DFT results

NbRuFeIn in F-43m, +1.5% biaxial strain in the (001) plane / LAK / cell volume per atom 16.1 Å^3/atom
Mn3Co4Ga in P4/mmm / BLYP / total magnetic moment per atom 1.52 μB per atom